Formula  Symmetry  Case  Method  Remark  Result
Ga₂AuPd₅Sr₂  P4mm, no. 99  -  DFT (PBEsol)  doubtful: the cell and its end members may not have kept one structure  mixing energy relative to SrAu₃Ga and SrPd₃Ga in the P4/nmm structure -19.30 meV per atom
TlNi3O6  C2/m  (010) surface, 8.4 Å film  DFT (PBEsol)  -  surface energy 1.08 J/m^2
SnZrO3  R-3  -  TASK  -  computed direct band gap 3.890 eV
Cu₄Ca₂GeAs₃  C222, no. 21  substitutional Sb on the As site (Sb_As) (4-fold site), 1 out of 9  DFT-LDA  -  density of states within about 0.4 eV of the Fermi energy 0.276 states/eV per atom
ordered Fe₃Sn₀.₅Si₀.₅  P4/mmm, no. 123  substitutional Mn on the Fe site (Mn_Fe) (8-fold site), 1 out of 24  r2SCAN meta-GGA  -  density of states within about 0.4 eV of the Fermi energy 0.735 states/eV per atom; electron spin polarization in an energy window around E_F -40.88 %; total spin moment per cell 53.8 μB; largest atomic spin magnetic moment 2.729 μB
Bi₂Rh₃S₂  I2₁3, no. 199  neutral native Bi interstitial (Biᵢ), 28-atom host supercell, chemical potentials taken from the elemental phases  DFT (PBEsol)  -  energy of formation 3.02 eV
CuRh₅Sc₂B₂  P4/mbm, no. 127  substitutional Li on the Cu site (Li_Cu), 1 out of 4  r2SCAN meta-GGA  -  energy of substitution -0.26 eV
InIr₈  I4/mmm, no. 139  (110) surface, thickness t = 11.6 Å  r2SCAN meta-GGA  -  electron work function 5.47 eV
Cu₄AgLa₂Ge₃  P4̄m2, no. 115  -  HSEsol  -  density of states within about 0.4 eV of the Fermi energy 0.320 states/eV per atom
ScTeSe₄  C2/m, no. 12  freestanding sheet, number of layers: 1  mBEEF  -  density of states within about 0.2 eV of the Fermi energy 0.511 states/eV per atom
ZnSbI  Cmcm, no. 63  freestanding sheet, number of layers: 1  TASK  -  VBM depth below vacuum 4.95 eV
monoclinic FeAsO4  P21/c  (001) surface, 11.0 Å film  r2SCAN meta-GGA  not the ground state  electron affinity (EA) 6.19 eV
Ga₄In₃CdZn₄  I4mm, no. 107  -  r²SCAN+D3(BJ)-ATM  -  V/N 19.0 A^3/atom
MoTa₂HfC₃  R3m, no. 160  -  DFT (PBEsol)  without LO-TO splitting  highest phonon wavenumber at q = 0 (without LO–TO splitting) 708 cm-1
Rh₃ScSi₇  R3̄c, no. 167  substitutional Al on the Si site (Al_Si) (9-fold site), 1 out of 28  r2SCAN meta-GGA  -  density of states within about 0.4 eV of the Fermi energy 0.094 states/eV per atom
CuCaAs  P31m, no. 157  substitutional Ni on the Cu site (Ni_Cu), 1 out of 9  mBEEF  doubtful: it includes the strain energy of another functional's geometry  energy of substitution 0.28 eV
SbTeBr  C2/m, no. 12  neutral missing Te atom (v_Te), periodic cell with 36 atoms  r²SCAN+D3(BJ)  -  mean radial shift ⟨Δr⟩ of the defect's first neighbours (negative if inward) -0.230 Å; maximum change in position of a host atom 0.559 Å
Ga₃ZnCa  I4mm, no. 107  -  r2SCAN meta-GGA  -  cell length a 4.158 Å; lattice parameter c 11.04 Å; mass per unit volume 5.475 g cm⁻³; avg. NN distance r_NN 2.638 Å; minimum interatomic distance 2.441 Å
GaZnNi₄Hf₂  P3̄m1, no. 164  (101̄0) surface, thickness t = 10.5 Å  HSE06 hybrid DFT  -  computed bandgap 0.00 eV
CuAg₃Au₁₂  P4/mmm, no. 123  neutral native Ag interstitial (Agᵢ), periodic cell with 32 atoms  r2SCAN meta-GGA  -  density of states within about 0.4 eV of the Fermi energy 0.258 states/eV per atom
Ca2MgAu3Al4  P-4m2  neutral Mg-on-Al antisite (site 2 of 3), 30-atom cell, from the pure elements  DFT (PBEsol)  -  energy of formation 0.27 eV
In2S3  R-3c  (11-20) surface, 13.1 Å film  optPBE-vdW  -  VBM depth below vacuum 6.38 eV
ZnCoRhTi  F4̄3m, no. 216  (110) surface, thickness t = 6.2 Å  r²SCAN+rVV10  -  computed bandgap 0.00 eV
Co₃Fe₂  R3̄m, no. 166  (0001) surface, thickness t = 8.1 Å  r2SCAN meta-GGA  -  net magnetic moment μ 2.32 μB per atom
CuMgCa  P4/nmm, no. 129  (100) surface, thickness t = 4.2 Å  r2SCAN meta-GGA  -  surface energy 0.72 J/m^2
C15 Cr₂Hf  -  neutral missing Hf atom (v_Hf), periodic cell with 24 atoms  WC  -  density of states within about 0.4 eV of the Fermi energy 1.094 states/eV per atom
CuAgMg  P4/nmm, no. 129  (100) surface, thickness t = 7.6 Å  DFT (PBEsol)  -  electron work function 3.97 eV
Mo₅VTi₂  I4/mmm, no. 139  -  HSE06 hybrid DFT  -  density of states within about 0.4 eV of the Fermi energy 0.871 states/eV per atom
AlGa₄In₂Sb₇  Imm2, no. 44  -  r2SCAN meta-GGA  -  cell length a 4.426 Å; b-axis lattice constant 31.05 Å; lattice parameter c 6.246 Å
Ga₂In₄PAs₅  C2, no. 5  substitutional Pb on the In site (Pb_In) (next to 3 As and 1 P), 1 out of 12  MS-B86bl  doubtful: it includes the strain energy of another functional's geometry  energy of substitution 1.18 eV
PbAuNaSe₂  P1̄, no. 2  neutral native Se interstitial (Seᵢ), 30-atom host supercell, chemical potentials taken from the elemental phases  r2SCAN meta-GGA  -  energy of formation 0.98 eV
Sn₂Al₃FeY₃  P6̄2m, no. 189  (101̄0) surface, thickness t = 12.4 Å  HSEsol  -  electron work function 3.29 eV